Computed values

With CCSD(T)//ωB97X-D3(BJ), we obtain for electron-impact cracking of SnH₂I₂ gas to SnH₂I⁺ + I + 2e⁻ (remark: not checked against measurements) a thermodynamic energy threshold E_thr at 0 K of 10.15 eV.
Calculations on the gas-phase dissociative ionization e⁻ + AlMe2(OH) → AlMe(OH) + CH3⁺ + 2 e⁻ with B2GP-PLYP-D3(BJ)//ωB97X-D3(BJ) (remark: not checked against measurements) yield a thermodynamic energy threshold E_thr at 0 K of 13.22 eV.
With B2GP-PLYP-D3(BJ)//ωB97X-D3(BJ), we obtain for the gas-phase dissociative ionization e⁻ + MoO2Cl(OiPr) → MoO2Cl + OiPr⁺ (rearranged) + 2 e⁻ (remark: not checked against measurements) a thermodynamic energy threshold E_thr at 0 K of 10.13 eV.
Calculations on the gas-phase electron-impact dissociative ionization RhBr(CO)₂ + e⁻ → CO⁺ + RhBr(CO) + 2e⁻ with CCSD(T)//ωB97X-D3(BJ) (remark: not checked against measurements) yield a thermodynamic energy threshold E_thr at 0 K of 15.96 eV.
Calculations on the Pt⁻ + PF₃ channel in DEA to Pt(PF₃) in the gas phase with PBE0-D3(BJ)//ωB97X-D3(BJ) (remark: not checked against measurements; includes a large, rough spin-orbit shift) yield a thermodynamic energy threshold E_thr at 0 K of 1.00 eV.
Calculations on the gas-phase dissociative ionization e⁻ + GaMe3(NH3) → GaMe2(NH3)⁺ + CH3 + 2 e⁻ with B2GP-PLYP-D3(BJ)//ωB97X-D3(BJ) (remark: not checked against measurements) yield a thermodynamic energy threshold E_thr at 0 K of 8.16 eV.
With r²SCAN-D4//ωB97X-D3(BJ), we obtain for the formation of the BBr₂BBr⁺/Br⁻ ion pair in electron collisions with free B₂Br₄ molecules (parent molecule: diboron tetrabromide) (remark: not checked against measurements) a thermodynamic energy threshold E_thr at 0 K of 8.03 eV.
Calculations on gas-phase negative ion formation via e⁻ + ClO₂F → ClO₂ + F⁻ with ωB97M-V//ωB97X-D3(BJ) (remark: not checked against measurements) yield a thermodynamic energy threshold E_thr at 0 K of -1.21 eV.
Calculations on the gas-phase dissociative electron attachment e⁻ + SnCl2(py) → SnCl(py) + Cl⁻ (py: pyridine) with B2GP-PLYP-D3(BJ)//ωB97X-D3(BJ) (remark: not checked against measurements) yield a thermodynamic energy threshold E_thr at 0 K of 0.57 eV.
With PBE0-D3(BJ)//ωB97X-D3(BJ), we obtain for the gas-phase dissociative ionization e⁻ + PCl2(SMe) → PCl2 + SMe⁺ + 2 e⁻ (remark: not checked against measurements) a thermodynamic energy threshold E_thr at 0 K of 11.73 eV.
With ωB97M-V//ωB97X-D3(BJ), we obtain for the gas-phase dissociative ionization e⁻ + RuHCl3 → RuCl3⁺ + H + 2 e⁻ (remark: not checked against measurements; a ground state's spin is unsure) a thermodynamic energy threshold E_thr at 0 K of 12.03 eV.
With r²SCAN-D4//ωB97X-D3(BJ), we obtain for electron-impact cracking of TiHF₂ gas to TiHF⁺ + F + 2e⁻ (remark: not checked against measurements) a thermodynamic energy threshold E_thr at 0 K of 14.11 eV.
With CCSD(T)//ωB97X-D3(BJ), we obtain for the gas-phase dissociative electron attachment e⁻ + WSCl4 → WCl4 + S⁻ (remark: not checked against measurements; some of this molecule's thresholds have a large triples correction) a thermodynamic energy threshold E_thr at 0 K of 2.07 eV.
Calculations on gas-phase negative ion formation via e⁻ + SnH₂I₂ → SnHI₂ + H⁻ with PBE0-D3(BJ)//ωB97X-D3(BJ) (remark: not checked against measurements) yield a thermodynamic energy threshold E_thr at 0 K of 2.17 eV.
With r²SCAN-D4//ωB97X-D3(BJ), we obtain for the gas-phase electron-impact dissociative ionization Si(SiCl₃) + e⁻ → SiCl₃⁺ + Si + 2e⁻ (remark: not checked against measurements) a thermodynamic energy threshold E_thr at 0 K of 10.69 eV.
Calculations on the gas-phase DEA reaction IrOF₂ + e⁻ → IrF₂⁻ + O with ωB97M-V//ωB97X-D3(BJ) (remark: not checked against measurements) yield a thermodynamic energy threshold E_thr at 0 K of 1.35 eV.
With r²SCAN-D4//ωB97X-D3(BJ), we obtain for the gas-phase ion-pair formation e⁻ + HfBr(NMe2)2 → Hf(NMe2)2⁺ + Br⁻ + e⁻ (remark: not checked against measurements) a thermodynamic energy threshold E_thr at 0 K of 7.07 eV.
With B2GP-PLYP-D3(BJ)//ωB97X-D3(BJ), we obtain for the gas-phase dissociative ionization e⁻ + Cu(OH)(dmap) → Cu(OH)⁺ + dmap + 2 e⁻ (dmap: 1-dimethylamino-2-propoxo) (remark: not checked against measurements) a thermodynamic energy threshold E_thr at 0 K of 12.33 eV.
Calculations on the gas-phase dissociative ionization e⁻ + Rh(iPr-amd)(CO) → Rh(CO)⁺ + iPr-amd + 2 e⁻ (iPr-amd: N,N'-diisopropylacetamidinato) with r²SCAN-D4//ωB97X-D3(BJ) (remark: not checked against measurements) yield a thermodynamic energy threshold E_thr at 0 K of 11.32 eV.
Calculations on the gas-phase dissociative electron attachment e⁻ + MoF2 → MoF⁻ + F with r²SCAN-D4//ωB97X-D3(BJ) (remark: not checked against measurements; a ground state's spin is unsure) yield a thermodynamic energy threshold E_thr at 0 K of 4.63 eV.
With PBE0-D3(BJ)//ωB97X-D3(BJ), we obtain for the gas-phase dissociative ionization e⁻ + FeCpCl(CO)2 → FeCp(CO)2⁺ + Cl + 2 e⁻ (remark: not checked against measurements) a thermodynamic energy threshold E_thr at 0 K of 9.87 eV.
With B2GP-PLYP-D3(BJ)//ωB97X-D3(BJ), we obtain for the gas-phase electron-impact dissociative ionization WO₂Cl₂ + e⁻ → O⁺ + WOCl₂ + 2e⁻ (remark: not checked against measurements; a ground state's spin is unsure) a thermodynamic energy threshold E_thr at 0 K of 20.97 eV.
Calculations on the gas-phase electron-impact dissociative ionization C₂H₅Br + e⁻ → CH₃⁺ + CH₂Br + 2e⁻ (parent molecule: bromoethane) with r²SCAN-D4//ωB97X-D3(BJ) yield a thermodynamic energy threshold E_thr at 0 K of 13.61 eV.
With CCSD(T)//ωB97X-D3(BJ), we obtain for the gas-phase ion-pair formation e⁻ + AlHEt → AlEt⁺ + H⁻ + e⁻ (remark: not checked against measurements) a thermodynamic energy threshold E_thr at 0 K of 8.82 eV.